DFT results

| formula | case | theory | remark | stable charge across the gap of Si0.5Ge0.5 [e] |
|---|---|---|---|---|
| interstitial O near the interface of SiO₂ on Si₀.₅Ge₀.₅(001) strained to Si | 8.6 Å into the Si0.5Ge0.5 from interface 1, bonded to 2 Si at charge 0 | HISS | one site in one model; shallow levels aren't counted | 0.00 |